Computed values

GaN(0001) with Cl:Ga(top) = 3:4, reaction Ga* + Cl* + HCOOH(g) → Ga(HCOO)* + HCl(g) at a top Ga atom (originally bonded to 3 N and 2 Cl), 1.05 nm² surface cell / RPBE//r²SCAN+rVV10 (remark: not checked against measurements; the polar slab has an unscreened field) / energy of reaction for ligand uptake -0.08 eV
F-covered monoclinic ZrO₂(1̄11), 18.0 F atoms/nm², reaction Zr* + F* + H(Me2amd)(g) → Zr(Me2amd)* + HF(g) (Me2amd = N,N'-dimethylacetamidinate) at a top Zr atom (originally bonded to 6 F; already out on the surface, 6.4 Å from its lattice site), reconstructed surface, 1.33 nm² cell / RPBE//r²SCAN+rVV10 (remark: not checked against measurements; includes a rearrangement of the surface; the surface has many rebuilt forms, and lower ones may exist; the surface is metastable, as it has a lower form) / energy of reaction for ligand uptake 1.15 eV
(1̄11)-oriented HfF₄ surface, reaction Hf(acac)3* + F* + Hacac(g) → Hf(acac)4* + HF(g) at a top Hf atom (originally bonded to 6 F), 1.78 nm² surface cell / RPBE//r²SCAN+rVV10 (remark: not checked against measurements; a state may be metastable; crowded by its periodic images) / energy of reaction for ligand uptake 2.18 eV
GaF3(01-12) with one added GaF3 unit, reaction Ga(NMe2)2* + F* + HNMe2(g) → Ga(NMe2)3* + HF(g) at the added Ga atom (originally bonded to 6 F), 2.01 nm² cell / HSE06-D3(BJ)//r²SCAN+rVV10 (remark: not checked against measurements; a state may be metastable) / energy of reaction for ligand uptake 0.84 eV
α-AlF3(01-12) at its sixfold site, reaction Al* + F* + Al(CH3)3(g) → Al(CH3)* + AlF(CH3)2(g) at a top Al atom (originally bonded to 6 F), 1.92 nm² cell / ωB97M-V//r²SCAN+rVV10 (remark: not checked against measurements) / energy of reaction for ligand uptake -0.05 eV
fluorinated α-Al2O3(0001), with 10.2 F per nm², reaction Al* + F* + Al(CH3)3(g) → Al(CH3)* + AlF(CH3)2(g) at a top Al atom (originally bonded to 3 F and 3 O), in a rebuilt form of the surface, 1.37 nm² cell / rev-vdW-DF2//r²SCAN+rVV10 (remark: not checked against measurements; a state may be metastable; the surface has many rebuilt forms, and lower ones may exist) / energy of reaction for ligand uptake -0.26 eV
clean β-Ga₂O₃(010), reaction Ga(acac)* + Hacac(g) → Ga(acac)2* + H* (on O) at a top Ga atom (originally bonded to 3 O), 1.37 nm² surface cell / rev-vdW-DF2//r²SCAN+rVV10 (remark: not checked against measurements; a state may be metastable; crowded by its periodic images; the surface is metastable, as it has a lower form) / energy of reaction for ligand uptake -2.02 eV